Formula & Space group & System & Functional & Remark & Result \\
\hline
BaSr & P63/mmc & - & DFT (r2SCAN) & doubtful: two programs disagree under PBEsol & dimensionless electron–phonon coupling λel-ph 0.199 \\
AgZnAsO4 & I-4, no. 82 & - & DFT (r2SCAN) & - & low-frequency dielectric constant 8 \\
TaNbRu4Pt2 & I4/mmm & - & optPBE-vdW & - & DOS within ~0.2 eV of EF 0.821 states/eV per atom \\
SnSi3Ge4 & R3m, no. 160 & - & DFT-PBEsol & - & E_f 0.1 eV atom⁻¹ \\
TiZrZn2 & P4/mmm & on the lattice of ScZrZn2 & DFT-PBEsol & - & calculated band gap 0.0 eV \\
BaYBS4 & C2/m, no. 12 & - & DFT (r2SCAN) & - & electron effective mass 0.68 m0 \\
LiLaS2 & R3m & - & vdW-DF-C09 & doubtful: the cell is unstable against strain in DFT & single-crystal elastic constant C11 84.82 GPa; single-crystal elastic constant C12 27.50 GPa; single-crystal elastic constant C13 13.58 GPa; single-crystal elastic constant C33 82.20 GPa; single-crystal elastic constant C44 -22.62 GPa \\
Fe7Al2 & P-3m1 & +2.4% biaxial strain in the (0001) plane & MACE-MPA-0 (machine-learned potential) & - & strain energy 15.55 meV atom⁻¹; mean in-plane stress (negative in compression) 8.322 GPa \\
Mg4BrClI6 & Cm, no. 8 & - & CAM-B3LYP & doubtful: it includes the strain energy of another functional's geometry & formation energy referenced to the Pm phases of Mg2BrI3 and Mg2ClI3 -0.063 meV atom⁻¹ \\
Nb6IrAl & Pm-3 & - & DFT-PBEsol & - & E_f -0.3 eV atom⁻¹ \\
HfOHI & R-3m, no. 166 & - & r2SCAN+rVV10 & - & calculated Eg^dir 2.887 eV \\
silver thallium telluride (AgTlTe) & Cmcm, no. 63 & - & DFT (r2SCAN) & - & electron effective mass 0.13 m0 \\
intermetallic RuIn3 & P42/mnm, no. 136 & - & HISS & - & mean atomic volume 22 Å³ per atom \\
SrTlO6I & P312, no. 149 & - & r2SCAN+D3(BJ)-ATM & - & electron effective mass 0.44 m0 \\
intermetallic Hf3MoRu2 & P4/mmm, no. 123 & - & DFT-PBEsol & - & lowest zone-center optical phonon frequency (negative if imaginary) 75.65 1/cm; ab-plane electron-phonon resistivity at room temperature 11.06 μΩ·cm; phonon-limited resistivity along the c axis at room temperature 16.25 μΩ·cm; dimensionless electron–phonon coupling λel-ph 0.365; electronic MFP λe (T = 300 K) 10.02 nm \\
La3Y3InGa2Ge3 & C2, no. 5 & +3% biaxial strain in the (001) plane & HISS & - & calculated band gap 0.0 eV \\
Bi2O2Se & I4/mmm, no. 139 & -3% biaxial strain in the (110) plane & DFT-PBEsol & without LO-TO splitting & highest phonon wavenumber at q = 0 (without LO–TO splitting) 480 1/cm \\
GaAl4As3P2 & R3m, no. 160 & - & DFT (LDA) & - & mean atomic volume 21 Å³ per atom \\
Rb2InBiIBr5 & P1, no. 1 & on the lattice of K2InBiIBr5 & DFT-PBEsol & without LO-TO splitting & highest phonon wavenumber at q = 0 (without LO–TO splitting) 147 1/cm \\
BaSiSe3 & C2/m, no. 12 & - & DFT (r2SCAN) & - & E_f -1.3 eV atom⁻¹ \\
scandium tungsten boride (Sc2WB6) & P6/mmm, no. 191 & - & OFR2 & - & calculated band gap 0.0 eV \\
intermetallic RhPdCuAl & F-43m, no. 216 & +2% biaxial strain in the (111) plane & DFT (r2SCAN) & - & DOS within ~0.2 eV of EF 0.259 states/eV per atom; average band velocity magnitude at EF 6.706 10⁵ m/s; strain energy 11.89 meV atom⁻¹; mean in-plane stress (negative in compression) 6.939 GPa \\
intermetallic MgHfIrIn & F-43m, no. 216 & - & rSCAN & - & E_f -0.5 eV atom⁻¹ \\
HgB2C8N8 & P-3m1, no. 164 & - & optB86b-vdW & - & E_f 0.3 eV atom⁻¹ \\